Computed values

- a C dangling bond (backed by three Si, a C adatom on the hollow site) with added H near the interface of SiO2 on the polar faces of 4H-SiC (model 3), 0.4 Å into the amorphous SiO2 from interface 1, the Si face, (0001), of 4H-SiC against SiO2: r2SCAN (remark: one site in one model; shallow levels aren't counted; a lower structure may be missing) thermodynamically stable charge state over the entire 4H-SiC band gap 0.00 e